Calculations on gaseous IrOF2 (name: difluorooxoiridium) with binary-encounter-Bethe (BEB) theory on G0W0 levels//ωB97X-D3(BJ) (remark: not checked against measurements) yield a σ_max (total electron-impact ionization) of 9.11 Å² and an electron energy E_max at peak ionization cross section of 100 eV.